First-principles data

r²SCAN predicts that LiV2Se4 (space group C2/m) has a nearest neighbours (V–Se) of 2.49 Å and a nearest neighbours (Li–Se) of 2.64 Å.
r²SCAN gives orthorhombic OsK3H7 (space group Fmm2, no. 42) a nearest neighbours (Os–H) of 1.66 Å and a nearest neighbours (K–H) of 2.55 Å.
r2SCAN+rVV10 predicts that triclinic PaAuCl6 (space group P-1, no. 2) has a nearest neighbours (Au–Cl) of 2.30 Å and a nearest neighbours (Pa–Cl) of 2.51 Å.
r²SCAN gives orthorhombic Pt2Co (space group Cmcm, no. 63) a nearest neighbours (Co–Pt) of 2.58 Å.
r2SCAN+rVV10 gives monoclinic C4H6NO5Rh (space group P2_1/c, no. 14) a nearest neighbours (H–C) of 1.09 Å, a nearest neighbours (N–O) of 1.16 Å, a nearest neighbours (C–O) of 1.27 Å and a nearest neighbours (N–Rh) of 1.92 Å.
r²SCAN predicts that LiCaGdS3 (space group C2/m) has a nearest neighbours (Li–S) of 2.43 Å, a nearest neighbours (Gd–S) of 2.71 Å and a nearest neighbours (Ca–S) of 2.89 Å.
r²SCAN gives monoclinic Ga2In3Au8 (space group C2/m, no. 12) a nearest neighbours (Au–Ga) of 2.56 Å and a nearest neighbours (Au–In) of 2.81 Å.
r²SCAN gives tetragonal TiHfGe (space group I4/mmm, no. 139) a nearest neighbours (Ti–Ti) of 2.69 Å, a nearest neighbours (Ti–Ge) of 2.72 Å and a nearest neighbours (Hf–Ge) of 2.78 Å.
r²SCAN predicts that hexagonal WSc2B6 (space group P6/mmm, no. 191) has a nearest neighbours (B–B) of 1.76 Å, a nearest neighbours (W–B) of 2.44 Å and a nearest neighbours (Sc–B) of 2.46 Å.
r²SCAN gives cubic LiEu2CN2I3 (space group Fd-3m, no. 227) a nearest neighbours (C–N) of 1.23 Å, a nearest neighbours (Eu–N) of 2.60 Å and a nearest neighbours (Li–I) of 2.92 Å.
r²SCAN gives hexagonal Zn3AmAs3 (space group P6_3/mmc, no. 194) a nearest neighbours (Zn–As) of 2.39 Å and a nearest neighbours (Am–As) of 2.97 Å.
r²SCAN gives cubic Cu3BiO4 (space group Pm-3n, no. 223) a nearest neighbours (Cu–O) of 2.01 Å and a nearest neighbours (Bi–O) of 2.47 Å.
r2SCAN+rVV10 gives monoclinic SrPTe3 (space group P2_1/c, no. 14) a nearest neighbours (P–P) of 2.26 Å, a nearest neighbours (P–Te) of 2.43 Å and a nearest neighbours (Sr–Te) of 3.35 Å.
r²SCAN gives CaLa4Mg5 (space group P4/mmm) a nearest neighbours (La–Mg) of 3.44 Å and a nearest neighbours (Ca–Mg) of 3.45 Å.
r2SCAN+rVV10 predicts that monoclinic CaRaCl4 (space group P2/c, no. 13) has a nearest neighbours (Ca–Cl) of 2.66 Å and a nearest neighbours (Ra–Cl) of 3.15 Å.
r2SCAN+rVV10 gives (HNO3)(XeF2) (space group Pnma) a nearest neighbours (H–O) of 0.99 Å, a nearest neighbours (N–O) of 1.20 Å, a nearest neighbours (H–F) of 1.67 Å and a nearest neighbours (Xe–F) of 1.99 Å.
r²SCAN predicts that trigonal Rh12Y2Sb7 (space group P-3, no. 147) has a nearest neighbours (Rh–Sb) of 2.55 Å and a nearest neighbours (Y–Sb) of 3.24 Å.
r2SCAN+rVV10 gives rhombohedral CaTl2GeCl6 (space group R-3, no. 148) a nearest neighbours (Ge–Cl) of 2.64 Å, a nearest neighbours (Ca–Cl) of 2.70 Å and a nearest neighbours (Tl–Cl) of 3.17 Å.
r²SCAN predicts that monoclinic InIrSr (space group C2/m, no. 12) has a nearest neighbours (Ir–Ir) of 2.46 Å, a nearest neighbours (Ir–In) of 2.74 Å and a nearest neighbours (Sr–Ir) of 3.21 Å.
r²SCAN gives orthorhombic Rh3Mn2Ti (space group Cmmm, no. 65) a nearest neighbours (Ti–Rh) of 2.59 Å and a nearest neighbours (Mn–Rh) of 2.64 Å.
r²SCAN predicts that triclinic Y5Lu3O12 (space group P1, no. 1) has a nearest neighbours (Lu–O) of 2.20 Å and a nearest neighbours (Y–O) of 2.23 Å.
r²SCAN predicts that tetragonal Zn5Pd2 (space group P4/mbm, no. 127) has a nearest neighbours (Zn–Zn) of 2.62 Å and a nearest neighbours (Pd–Zn) of 2.64 Å.
r2SCAN+rVV10 gives trigonal MnTeSe (space group P3m1, no. 156) a nearest neighbours (Mn–Se) of 2.51 Å and a nearest neighbours (Mn–Te) of 2.70 Å.
r2SCAN+rVV10 gives tetragonal Ba4GeP4 (space group P4_2/nmc, no. 137) a nearest neighbours (Ge–P) of 2.39 Å and a nearest neighbours (Ba–Ge) of 3.26 Å.